Crystal	Symmetry	Method	Result	expt.
NaTl3Nb4O9(PO4)2	Ama2	r²SCAN shifted to the HSE06 gap	RI at 589 nm (along a) 2.23; nb(589 nm) 2.18; refractive index for 589 nm light polarised parallel to the c-axis 2.15	-
indium neptunium chloride (In2NpCl6)	P42/mnm	r²SCAN+rVV10 shifted to the HSE06 gap	ordinary index no at 589 nm (E ⊥ c) 2.15; refractive index for 589 nm light polarised parallel to the c-axis 2.19	-
cesium lithium thallium bromide (CsLiTl2Br8)	R32	r²SCAN+rVV10 shifted to the HSE06 gap	ordinary index no at 589 nm (E ⊥ c) 2.17; refractive index for 589 nm light polarised parallel to the c-axis 2.05	-
Na2Cd3Si3O10	C2/c	r²SCAN shifted to the HSE06 gap	refractive index at 589 nm at 40° to the c axis 1.70; nb(589 nm) 1.71; refractive index at 589 nm for light polarized at 44° to a 1.73	-
silver zinc gallium sulfide (AgZn2GaS4)	I-42m	r²SCAN shifted to the HSE06 gap	ordinary index no at 589 nm (E ⊥ c) 2.49; refractive index for 589 nm light polarised parallel to the c-axis 2.47	-
Rb2NbOCl5	I4mm	r²SCAN+rVV10 shifted to the HSE06 gap	ordinary index no at 589 nm (E ⊥ c) 1.89; refractive index for 589 nm light polarised parallel to the c-axis 1.83	-
cesium gold bromide (Cs2AuBr)	P4/mmm	r²SCAN shifted to the HSE06 gap + spin-orbit coupling	ordinary index no at 589 nm (E ⊥ c) 2.29; refractive index for 589 nm light polarised parallel to the c-axis 2.18	-
Rb2PaI2Cl4	I4/mmm	r²SCAN+rVV10 shifted to the HSE06 gap	ordinary index no at 589 nm (E ⊥ c) 1.74; refractive index for 589 nm light polarised parallel to the c-axis 1.79	-
potassium nickel iridium fluoride (KNiIrF6)	Imma	r²SCAN+U shifted to the HSE06 gap	RI at 589 nm (along a) 1.63; nb(589 nm) 1.59; refractive index for 589 nm light polarised parallel to the c-axis 1.57	-
Ba2Bi2O2Se3	C2/m	r²SCAN shifted to the HSE06 gap + spin-orbit coupling	refractive index for 589 nm light polarised parallel to the c-axis 2.52; refractive index n at 589 nm for polarisation normal to (100) 4.13; nb(589 nm) 4.65	-
cesium thorium tungsten oxide (Cs2ThW3O12)	R-3m	r²SCAN shifted to the HSE06 gap + spin-orbit coupling	ordinary index no at 589 nm (E ⊥ c) 2.18; refractive index for 589 nm light polarised parallel to the c-axis 2.24	-
sodium thallium zinc fluoride (NaTlZnF6)	P-31c	r²SCAN shifted to the HSE06 gap	ordinary index no at 589 nm (E ⊥ c) 1.54; refractive index for 589 nm light polarised parallel to the c-axis 1.49	-
Tl2Ni(SO4)2·6H2O	P21/c	r²SCAN+U shifted to the HSE06 gap	refractive index at 589 nm for light polarized at 52° to a 1.66; nb(589 nm) 1.66; refractive index at 589 nm at 35° to the c axis 1.67	refractive index 1.6024 (Tutton's salt, at 589 nm, least principal value)
sodium cadmium bromide (NaCdBr3)	R-3	r²SCAN+rVV10 shifted to the HSE06 gap	ordinary index no at 589 nm (E ⊥ c) 1.91; refractive index for 589 nm light polarised parallel to the c-axis 1.90	-
SnTeSe4	C2/m	r²SCAN+rVV10 shifted to the HSE06 gap	refractive index at 589 nm for light polarized at 21° to a 4.04; refractive index at 589 nm at 11° to the c axis 3.97; nb(589 nm) 4.16	-
thallium silver ruthenium chloride (TlAg2RuCl8)	P2/m	r²SCAN+rVV10 shifted to the HSE06 gap	refractive index at 589 nm for light polarized at 32° to a 2.38; refractive index at 589 nm at 34° to the c axis 2.96; nb(589 nm) 3.75	-
cesium praseodymium erbium telluride (Cs3PrEr2Te6)	C2/m	r²SCAN+rVV10 shifted to the HSE06 gap	refractive index at 589 nm normal to the ab plane 2.62; nb(589 nm) 2.84; RI at 589 nm (along a) 2.84	-
Lu3Mg2CrS8	R-3m	r²SCAN shifted to the HSE06 gap	ordinary index no at 589 nm (E ⊥ c) 2.47; refractive index for 589 nm light polarised parallel to the c-axis 2.50	-
molybdenum oxide (MoO3)	R3c	r²SCAN shifted to the HSE06 gap	ordinary index no at 589 nm (E ⊥ c) 2.57; refractive index for 589 nm light polarised parallel to the c-axis 2.21	MoO3 (Pnma): refractive index 2.3
Na2Ce2US6	C2/m	r²SCAN+rVV10 shifted to the HSE06 gap	refractive index at 589 nm normal to the ab plane 2.09; nb(589 nm) 2.32; RI at 589 nm (along a) 2.33	-
Tl2CaF4	I4/mmm	r²SCAN shifted to the HSE06 gap	ordinary index no at 589 nm (E ⊥ c) 1.80; refractive index for 589 nm light polarised parallel to the c-axis 1.81	-
Hg2As3Br	C2/c	r²SCAN+rVV10 shifted to the HSE06 gap	refractive index at 589 nm for light polarized at 48° to a 4.13; nb(589 nm) 4.34; refractive index at 589 nm at 39° to the c axis 4.92	-
K2NiF4-type Ca2GeO4	I4/mmm	r²SCAN shifted to the HSE06 gap	ordinary index no at 589 nm (E ⊥ c) 1.87; refractive index for 589 nm light polarised parallel to the c-axis 1.90	-
C8H22I4N2Pb	P21/c	r²SCAN+rVV10 shifted to the HSE06 gap	refractive index n at 589 nm for polarisation normal to (100) 1.99; nb(589 nm) 2.05; refractive index for 589 nm light polarised parallel to the c-axis 2.07	-
SrLaMnFeO6	Pmma	r²SCAN+U shifted to the HSE06 gap	RI at 589 nm (along a) 2.74; nb(589 nm) 2.62; refractive index for 589 nm light polarised parallel to the c-axis 2.77	-
lithium silver bismuth fluoride (Li2AgBiF6)	R3	r²SCAN shifted to the HSE06 gap + spin-orbit coupling	ordinary index no at 589 nm (E ⊥ c) 1.74; refractive index for 589 nm light polarised parallel to the c-axis 1.71	-
K2SbCl5	P21/c	r²SCAN+rVV10 shifted to the HSE06 gap	refractive index at 589 nm for light polarized at 52° to a 1.88; nb(589 nm) 1.90; refractive index at 589 nm at 32° to the c axis 1.97	-
strontium lanthanum cobalt oxide (SrLa2Co3O9)	P-1	r²SCAN+U shifted to the HSE06 gap	refractive index at 589 nm at 27° to the c axis 3.37; refractive index at 589 nm for light polarized at 57° to a 3.45; refractive index at 589 nm for light polarized at 40° to a 4.02	-
francium strontium arsenide (FrSrAs)	P4/nmm	r²SCAN+rVV10 shifted to the HSE06 gap	ordinary index no at 589 nm (E ⊥ c) 3.05; refractive index for 589 nm light polarised parallel to the c-axis 3.18	-
Ba2LaBiO6	R-3	r²SCAN shifted to the HSE06 gap	ordinary index no at 589 nm (E ⊥ c) 2.10; refractive index for 589 nm light polarised parallel to the c-axis 2.07	-
lithium erbium yttrium telluride (Li3ErY2Te6)	C2/m	r²SCAN+rVV10 shifted to the HSE06 gap	refractive index at 589 nm normal to the ab plane 2.94; nb(589 nm) 3.18; RI at 589 nm (along a) 3.18	-
rhodium arsenide (RhAs2)	P21/c	r²SCAN shifted to the HSE06 gap	nb(589 nm) 4.34; refractive index at 589 nm for light polarized at 17° to a 4.69; refractive index at 589 nm at 41° to the c axis 5.34	-